First-principles data

Q: What does r2SCAN give for BaZr4(PO4)6 (R-3)?
A: The stiffness matrix element C11 is 97.1 GPa, the stiffness matrix element C12 is 13.4 GPa, the stiffness matrix element C13 is 54.3 GPa, the stiffness matrix element C33 is 154 GPa, the stiffness matrix element C44 is 66.0 GPa and the stiffness matrix element C14 is -13.5 GPa.